First-principles data

## LiScSe2 (R-3m)
r2SCAN meta-GGA results
net magnetic moment μ: 0.0 μ_B/atom

## TlScZrSe5 (Cmcm)
r2SCAN+rVV10 results
net magnetic moment μ: 0.0 μ_B/atom

## Li2HgGeSe4 (I-42m)
r2SCAN+rVV10 results
net magnetic moment μ: 0.0 μ_B/atom

## Tl3TaSe2S2 (Fmm2)
r2SCAN meta-GGA results
net magnetic moment μ: 0.0 μ_B/atom

## CaV3O8 (P2_1/m)
r2SCAN+U results
net magnetic moment μ: 0.0 μ_B/atom

## In3GaSnSb2Te (Cm)
r2SCAN+rVV10 results
net magnetic moment μ: 0.0 μ_B/atom

## BaCu2Ge (Pmmn)
r2SCAN meta-GGA results
net magnetic moment μ: 0.0 μ_B/atom

## Ca8N (Fm-3m)
r2SCAN meta-GGA results
net magnetic moment μ: 0.1 μ_B/atom

## half-Heusler PrPtBi
r2SCAN+rVV10 results
remark: 4f moments left out
net magnetic moment μ: 0.0 μ_B/atom

## Y5GaSe4 (I4/m)
r2SCAN meta-GGA results
net magnetic moment μ: 0.0 μ_B/atom

## Hf5Sb9 (P4/n)
r2SCAN meta-GGA results
net magnetic moment μ: 0.0 μ_B/atom

## Zr6NiSb2 (P-62m)
r2SCAN meta-GGA results
net magnetic moment μ: 0.0 μ_B/atom